First-principles data

| Compound | Functional | Remark | Result |
|---|---|---|---|
| Ga on Sn's site in free-standing monolayer 1T-SnS2 | rev-vdW-DF2 | its spin or shape changed in this method; a lower bound, as the guest's own compounds aren't counted; not checked against measurements | zero-charge defect formation energy, tin-rich growth conditions, solid Ga as reference phase 1.00 eV; zero-charge defect formation energy, sulfur-rich growth conditions, solid Ga as reference phase -0.11 eV |
| P on Se's site in free-standing monolayer 1T-PtSe2 | r2SCAN+rVV10 | not checked against measurements | formation energy when neutral (from black P and solid Se) 0.92 eV |
| Cu_Mo in free-standing monolayer 2H-MoS₂ | HSE06 | a lower bound, as the guest's own compounds aren't counted; not checked against measurements | neutral defect formation energy (Mo-rich, Cu from fcc Cu) 6.47 eV; neutral defect formation energy (S-rich, Cu from fcc Cu) 3.55 eV |
| NH-substituted 1T-HfS₂ single layer, NH on the S sublattice, free-standing | HSE06 | not checked against measurements | formation energy when neutral (from N2 gas, H2 gas and α-S) 0.19 eV |
| Cr atom occupying the N lattice site of a freestanding h-BN single layer | HSE06 | depends on the cell's size; a hybrid suits the metal reservoir poorly; a lower bound, as the guest's own compounds aren't counted; not checked against measurements | E_form of the neutral defect, B-rich, Cr reference: bcc bulk 6.68 eV; E_form of the neutral defect, N-rich, Cr reference: bcc bulk 9.35 eV |
| Os adatom on free-standing monolayer 2H-MoTe₂ | rev-vdW-DF2 | the same atoms are lower as another defect; not checked against measurements | neutral defect formation energy (hcp osmium reference) 5.66 eV |
| substrate-free 1L 2H-WSe₂ containing an intralayer Mn interstitial | r2SCAN+rVV10 | the same atoms are lower as another defect; not checked against measurements | neutral formation energy referenced to α-Mn 3.40 eV |
| Nb on W's site beside N on S's site in free-standing monolayer 2H-WS2 | r2SCAN+rVV10 | not checked against measurements | formation energy when neutral (from bcc Nb, N2 gas, bcc W and α-S) 0.69 eV |
| fluorine adatom on free-standing single-layer 1T-ZrS₂ | r2SCAN+rVV10 | depends on the cell's size; not checked against measurements | zero-charge defect formation energy, F₂ gas reservoir -1.70 eV |
| fluorine adatom on a single layer of InSe in vacuum, with no substrate | HSE06 | the same atoms are lower as another defect; not checked against measurements | zero-charge defect formation energy, F₂ gas reservoir -1.34 eV |
| V_Se in free-standing monolayer 1T-SnSe₂ | rev-vdW-DF2 | not checked against measurements | E_f(q = 0), referenced to bulk Se 1.00 eV; defect formation energy in the neutral charge state, Sn-rich limit 0.60 eV; defect formation energy in the neutral charge state, Se-rich limit 1.00 eV |
| H substituting for Se in free-standing monolayer 1T-HfSe₂ | rev-vdW-DF2 | depends on the cell's size; a lower bound, as the guest's own compounds aren't counted; not checked against measurements | formation energy of the neutral defect under Hf-rich conditions, with μ_H referenced to H₂ gas 0.11 eV; formation energy of the neutral defect under Se-rich conditions, with μ_H referenced to H₂ gas 2.02 eV |